With ωB97X-D3(BJ), we obtain for the transition state of the gas-phase silylation MoH2(EtCp)2 + SiH4 → MoH2(EtCp)(SiH3) + EtCpH (triplet path; EtCpH: 1-ethylcyclopentadiene) a sum of atomic spin populations over the first reactant of 1.92.
With HSE06 hybrid DFT, we obtain for C on O's site next to Si on Al's site in alpha-Al2O3 [R-3c] (charge +1, spin 1, about C1 symmetry, nucleus: Al with 5 O at 1.84 to 1.98 Å and 1 C at 2.00 Å, 2.0 Å from the atom with the most spin) (remark: the isotropic part lacks core polarization) an isotropic ²⁷Al HFCC of 21.1 MHz and a ²⁷Al anisotropic hyperfine constant b (A∥ = a + 2b) of 5.12 MHz.
Calculations on an O atom (bonded to 1 In, 1 Ga and 2 Zn; 2.82 Å from the defect) at an O vacancy with one H 2.0 Å away (charge -1; as H on metal; the missing O was bonded to 1 In, 1 Ga and 1 Zn; the metals nearest to the vacant site are Zn at 1.6 Å, Ga at 1.7 Å, In at 2.3 Å, Zn at 3.4 Å and In at 3.4 Å) in a-In–Ga–Zn–O with cation ratio In:Ga:Zn = 5:1:6 with r2SCAN meta-GGA (remark: not checked against measurements; a learned potential made the glass; it may ionize in a larger cell; metals trap two of the electrons, and in HSE06 such forms are almost never as stable as charge +1; without the cell's charged background, about 0.2 eV higher per unit of positive charge; with the core hole its sign may differ) yield an initial-state ΔBE(O 1s) vs. the O mean in the defect-free film of 0.10 eV and an initial-state O 1s core-level binding energy shift relative to the same atom in the defect-free structure of -0.13 eV.
Calculations on the reaction SiCl3N(C(CH3)(NCH3))(CH3)* → Me-amd* + SiCl3* on Co/Si-terminated CoSi2(110) (Me-amd: N,N'-dimethylacetamidinate) with harmonic transition-state theory on r2SCAN+rVV10//rev-vdW-DF2 (remark: the same calculation in rev-vdW-DF2 missed its lab check on barriers; the saddle is mainly another motion than the bond's breaking) yield a log10(k_rev/s⁻¹) at 300 °C, per site at unit coverages of -7.9 and a log10 of the reaction probability per gas-surface collision at 300 °C of -5.1.